Computed values

rev-vdW-DF2 gives the band of the antisymmetric Si-O stretch of O bonded to two Si (the higher in wavenumber of 2 such; one mode per cell) at the reacting site after the step O-H* + O-Si(nPr)Cl2* → (O)2Si(nPr)Cl* + HCl (earlier: Si(nPr)Cl3 binds at O-H and loses Cl as HCl) on amorphous SiO2 with a surface OH density of 4.1 nm⁻² (in-plane cell area of 1.5 nm²) (remark: such values missed their lab check in r2SCAN+rVV10; one small patch, and a learned potential made the glass; the product may have lower forms) a harmonic wavenumber of 1013 cm-1.